{"formula": "Mg3Y2Sc", "sg": "P4/mmm", "xc": "HSE06", "calculated band-gap energy [eV]": 0.0}
{"formula": "RhRu2", "sg": "C2/c", "case": "on the lattice of Ru2Ni", "xc": "HSE06", "calculated band-gap energy [eV]": 0.0}
{"formula": "Bi2MgCaRb2", "sg": "P-4m2", "xc": "SOGGA", "Debye characteristic temperature from elastic data [K]": 145.4}
{"formula": "ordered Si0.5Ge0.5", "sg": "Cm", "xc": "HSE06", "calculated band-gap energy [eV]": 1.0, "experiment": "Si0.5Ge0.5 (alloy, amorphous): optical gap 1.43 eV (film, hydrogenated a-Si,Ge:H, about 50 at.% Ge, magnetron sputtered, Tauc plot)"}